Simulation summary

HISS gives N on O's site in HfZrO4 (Pc) (on the O site with 2 Hf + 2 Zr neighbours at a mean 2.19 Å, net spin 0 μB at charge +7 and 1 μB at charge +6, in a metastable form at charge +6) (remark: it has rearranged away from the named sites; one charge is never the lowest (negative U); an unsure charge correction; a lower structure may be missing; such barriers missed their lab check, and real ones can be far lower) an activation barrier for capture of an electron at charge +7, Marcus model of 0.17 eV.
HSE06 gives a phosphorus atom occupying an oxygen lattice site in alpha-quartz SiO2 (remark: the carriers may be the host's own; a charge may not be stable; the host's gap may be too narrow; not checked against measurements) a (4+/3+) defect level above the top of the valence band of 0.72 eV and a (4+/3+) defect level below the bottom of the conduction band of 7.10 eV.